Hf2Zr2SeS3Te4, free-standing 2D crystal by PBEsol => mixing enthalpy ΔH_mix with respect to HfZrSe2Te2 and HfZrS2Te2 in the same 2D structure 0.454 meV atom⁻¹